DFT results

crystal; symmetry; case; method; frequency at 50% cumulative lattice thermal conductivity [1/cm]; frequency at 90% cumulative lattice thermal conductivity [1/cm]
rhombohedral NaSmSe₂; No. 166; absolute temperature 300 K; r2SCAN+rVV10; 67; 136
tetragonal lutetium oxyiodide (LuOI); No. 129; absolute temperature 300 K; r2SCAN+rVV10; 59; 424
orthorhombic BaHo₂CuO₅; No. 62; absolute temperature 300 K; r2SCAN; 50; 141
triclinic TiTaV₂O₆; No. 1; absolute temperature 300 K; r2SCAN+U; 63; 166
trigonal Ba₃TiSn₂O₉; No. 164; absolute temperature 600 K; r2SCAN; 64; 235
orthorhombic ZnBe₂S₃; No. 43; absolute temperature 300 K; r2SCAN; 54; 98
orthorhombic magnesium silicon nitride; -; absolute temperature 600 K; r2SCAN; 119; 334
InAlN2; Pmc21; at 600 K; r2SCAN; 77; 277
FeAl2Se3S; P1; at 600 K; r2SCAN; 40; 88
monoclinic Al₇BN₈; No. 8; absolute temperature 300 K; r2SCAN; 140; 323
triclinic Ca₂MnN₃; No. 2; absolute temperature 300 K; r2SCAN; 83; 239
Ca2InSbO6; P21/c; at 600 K; r2SCAN; 66; 297
In4Sb3As; P-43m; at 300 K; r2SCAN+rVV10; 29; 69
orthorhombic sodium tetrachlorocobaltate (Na₂CoCl₄); No. 62; absolute temperature 300 K; r2SCAN+U; 33; 90
NiPS3; C2/m; at 300 K; r2SCAN+rVV10; 59; 122
orthorhombic V₂O₃F; No. 74; absolute temperature 300 K; r2SCAN+U; 106; 300